DFT results

- a free-standing (010) film of 6 cation layers cut from monoclinic (P21/c) ZrO2, at -1.5% biaxial strain, bare: r²SCAN+rVV10 (remark: not checked against measurements) spacing between cation layers 1 and 2 (counted from the surface, mean of both faces) 2.444 Å, spacing between cation layers 2 and 3 (counted from the surface, mean of both faces) 2.699 Å, spacing between cation layers 3 and 4 (counted from the surface, mean of both faces) 2.629 Å
- substrate-free HfO2 film 5 cation layers thick, cut parallel to the (101) plane of the tetragonal P42/nmc crystal, hkl in the 3.6 × 3.6 × 5.2 Å cell setting, 3 NH3/45 Å² adsorbed on each face: r²SCAN+rVV10 (remark: not checked against measurements; it may have no barrier to the lower form; only metastable) spacing between cation layers 1 and 2 (counted from the surface, mean of both faces) 2.945 Å, spacing between cation layers 2 and 3 (counted from the surface, mean of both faces) 2.946 Å
- free-standing (010) slab of monoclinic (P21/c) Hf0.5Zr0.5O2 with 6 cation layers, alternating Hf and Zr planes, 1 O replaced by NH per 27 Å² cell on each surface: r²SCAN+rVV10 (remark: not checked against measurements) spacing between cation layers 1 and 2 (counted from the surface, mean of both faces) 2.382 Å, spacing between cation layers 2 and 3 (counted from the surface, mean of both faces) 2.650 Å, spacing between cation layers 3 and 4 (counted from the surface, mean of both faces) 2.587 Å